K1 Mn1 S2(001) surface (C2/c, #15), film 9.7 angstroms in thickness / revPBE / magnetic moment: 0.62 μ_B/atom
D022 VPd3, W replacing vanadium (W(V)), with 20% tungsten / GGA-PBEsol / cell length a: 3.819 angstrom / cell parameter along the c axis: 7.753 angstrom / mean distance between the dopant and its 12 nearest neighbours: 2.717 angstrom / change in cell volume per atom: 0.889 %
boron nitride (BN) (P-6m2, #187) / r2SCAN+rVV10 / cell length a: 2.502 angstrom / cell parameter along the c axis: 6.450 angstrom; vs expt.: a = 2.504, c = 6.661 Å (α, hexagonal)
alpha-tungsten monoboride (I4_1/amd, #141), Ta replacing W (TaW), with 25% tantalum / revPBE / density of states within about 0.4 eV of the Fermi energy: 0.290 states/eV per atom